Q: What does DFT-r2SCAN give for Ti4NiPd in P4/mmm?
A: The states at the Fermi level is 0.62 per eV per atom.

Task: estimate the DFT-r2SCAN result for La2Rh4AuSn3 in P-4m2.
Answer: permittivity at 633 nm (ε1) -2.0 and permittivity at 633 nm (ε2) 18

Task: estimate the DFT-r2SCAN result for Li2LaCeO2Se2 in P4mm.
Answer: energy above hull 0.0 meV/atom, cohesive energy 5.39 eV/atom and density 5.34 g/cm³

Q: What does DFT-r2SCAN give for DyAl2 in Fd-3m?
A: The formation energy is -0.59 eV per atom.

Task: estimate the DFT-r2SCAN result for MgNb4S8 in P6_3/mmc.
Answer: hydrostatic bulk modulus 59.3 GPa

Task: estimate the DFT-r2SCAN result for Sc4CNSe2 in P2/m.
Answer: calculated band gap 0.00 eV

Q: What does DFT-r2SCAN give for Ba2Ag2Au in C2/m?
A: The absorption of a small sphere in water (400 to 700 nm) is 36 μm²/μm³ and the absorption of a small sphere in water (700 to 1350 nm) is 8.1 μm²/μm³.

Task: estimate the DFT-r2SCAN result for NiAu8Zn2 in C2/m.
Answer: states at the Fermi level per eV per atom of its element (Ni 3d) 1.26, states at the Fermi level per eV per atom of its element (Au 5d) 0.088 and states at the Fermi level per eV per atom of its element (Zn 3d) 0.005